crystal  symmetry  case  theory  result
Sc6Ag4AlIn  I4/mmm  on the lattice of Sc6Cu4AlIn  GGA-PBEsol  lowest optical phonon at the zone centre (negative if imaginary) 64.09 cm⁻¹
orthorhombic Pb3SnSTeSe2  Pmm2  ε_[100] = +1%, uniaxial  WC  calculated smallest direct gap 0.288 eV
monoclinic NbCaSbO6  Cm  -  r²SCAN  calculated band gap 3.52 eV
rhombohedral ZnGePAs  R3m  -  PET-OMat-S (machine-learned potential)  elastic constant C44 27.98 GPa; Poisson's ratio (Hill average) 0.259; longitudinal speed of sound in a polycrystal 4.793 km/s; transverse speed of sound in a polycrystal 2.733 km/s; elastic Debye temperature 321.9 K
NaHgI3  C2/m  -  GGA-PBEsol  bulk modulus 12 GPa
orthorhombic ZrHf3N4  Cmmm  -  MACE-MPA-0 (machine-learned potential)  lowest optical phonon at the zone centre (negative if imaginary) 82.20 cm⁻¹
cubic ZnRu2W  Fm-3m  -  PBEsol+DMFT  largest lasting moment of a d shell in the paramagnet 0.000 μB; largest instantaneous moment of a d shell 1.463 μB; mass enhancement of the quasiparticles 1.068
hexagonal AlGaIn2O6  P-6m2  -  PET-OMAD-S (machine-learned potential)  lowest optical phonon at the zone centre (negative if imaginary) 86.82 cm⁻¹; mean lattice thermal conductivity at 300 K 20.30 W/(m K); lattice thermal conductivity across the c axis at 300 K 22.16 W/(m K); lattice thermal conductivity along the c axis at 300 K 16.57 W/(m K); mean lattice thermal conductivity at 300 K with a single isotope of each element 20.37 W/(m K)